| crystal | system | theory | remark | ΔE_rel at q = -1, initial geometry q = -2 [eV] | HR factor, q = -1, starting at the q = -2 geometry | ħω_eff, charge state q = -1, along the -1/-2 configuration coordinate [meV] | ħω_eff, charge state q = -2, along the -1/-2 configuration coordinate [meV] |
|---|---|---|---|---|---|---|---|
| monoclinic HfO2 | Nb_Hf–Si_Hf pair, N↑ − N↓ equivalent to 2 μB at q = -1 and 1 μB at q = -2, higher-lying local minimum at q = -2 | HSE06 hybrid DFT | such values missed their lab check | 0.89 | 24 | 29 | 27 |